formula	symmetry	system	theory	E_form [eV per atom]
monoclinic MgNiZrO₄	P2, #3	-	r2SCAN+U	-2.84
cubic Fe₄Rh₃Ir₉	Pm-3m, #221	-	r²SCAN	-0.09
La2YCuO5	R3m	-	r²SCAN	-3.16
SrTi3O4	P21	-	r2SCAN+U	-2.69
orthorhombic BaBiS₂F	Pmn2₁, #31	-	r2SCAN+rVV10	-2.01
orthorhombic InSnGeN₃	Pna2₁, #33	no spin	r2SCAN+rVV10	-0.08
Mo2Mn3Ge	P63/mmc	-	r²SCAN	-0.02
LaMnBi	P21/m	-	r2SCAN+rVV10	-0.54